First-principles data

PBEsol gives a (101)-oriented slab of ZrTiAg (about 10 Å thick, with Zn for the outermost Ag) a density of states within about 0.2 eV of the Fermi level of 1.173 states/eV per atom, a spin polarisation near the Fermi level of 4.50 % and a largest spin moment on one atom of 0.557 μB.

r²SCAN+rVV10+SOC predicts that the (001) surface of Pd6Al5 in Immm (19.3 Å film) has a density of states within about 0.2 eV of the Fermi level of 0.369 states/eV per atom.

r²SCAN predicts that a (110)-oriented slab of TiV5 (about 14 Å thick ({211} on the underlying cubic axes), with Cr for the outermost V) has a density of states within about 0.2 eV of the Fermi level of 1.389 states/eV per atom.

r²SCAN gives the (110) face of Ti5MnRh4 in P4/mmm (6.3 Å film) (remark: doubtful) a density of states within about 0.2 eV of the Fermi level of 0.642 states/eV per atom, a spin polarisation near the Fermi level of -11.59 % and a largest spin moment on one atom of 3.858 μB.